[HSE] RbTl2F8 in No. 12: calculated energy gap = 3.0 eV
[HSE] ZnIn2SeS3 in No. 10: calculated energy gap = 2.1 eV
[HSE] C11H9ClCuN9 in No. 11: calculated energy gap = 0.4 eV
[HSE] NaOH in No. 11: calculated energy gap = 5.4 eV
[HSE] C3H5AgOS2 in No. 14: calculated energy gap = 2.8 eV
[HSE] Rb2IBr8 in No. 2: calculated energy gap = 0.7 eV
[r²SCAN] SnRuSbO6 in P42nm: calculated energy gap = 0.4 eV
[HSE] Ag3ClF5 in No. 12: calculated energy gap = 0.8 eV
[r²SCAN] Sc8Co2Ag in No. 44: calculated energy gap = 0.0 eV
[HSE] NiO2F in No. 2: calculated energy gap = 0.0 eV
[HSE] Na2Al2O(BO3)2 in Cc: calculated energy gap = 6.3 eV
[HSE] Ca2SeS in No. 129: calculated energy gap = 3.1 eV